Task: estimate the GGA-PBEsol result for monoclinic Au$_{2}$As$_{3}$ (C2/m).
Answer: cell volume per atom 21.8 Å3/atom

Q: What does GGA-PBEsol give for monoclinic MgCdW$_{2}$O$_{8}$ (P2)?
A: The cell volume per atom is 11.8 Å3/atom.

Q: What does r²SCAN give for NbW4 (I4/mmm)?
A: The cell volume per atom is 16.3 Å3/atom.

Task: estimate the MACE-MPA-0 (machine-learned potential) result for monoclinic Be$_{3}$ZnSTeSe$_{2}$ (Cm).
Answer: cell volume per atom 19.6 Å3/atom